Computed values

When a nearest-neighbor N<sub>O</sub>–Al<sub>Ge</sub> pair in hexagonal germanium oxide (charge +1, spin 1/2, about C1 symmetry, nucleus: Ge with 4 O at 1.72 to 1.88 Å, 2.92 Å from the atom with the most spin) is calculated with DD-PBE0 on HSE06 geometries, the C<sub>Q</sub>(⁷³Ge) is -59.8 MHz and the local spin population from Voronoi analysis is 0.001 electrons.